Simulation summary

crystal, space group, system, theory, surface energy σ [J/m^2]
HfTiSi₄(010) surface, Amm2, 3.6 Å film, PET-MAD-S 1.6 (machine-learned potential), 1.92